Computed values

DFT (PBEsol) gives the band of the O-H stretch of hydrogen-bonded OH bonded to Si (mixed with the O-H stretch of weakly hydrogen-bonded OH bonded to Hf and Si; the lower in wavenumber of 2 such; one mode per cell) at the reacting site after the step O-HfCl3* + HCOOH → O-HfCl2(O2CH)* + HCl (earlier: HfCl4 binds at O-H and loses Cl as HCl) on SiO<sub>2</sub>(101) (α-cristobalite, 4.9 single silanols/nm²) (simulation cell of 1.6 nm²) (remark: another conformer than in r2SCAN+rVV10; the product may have lower forms) an average length of the stretching bonds of 0.990 Å.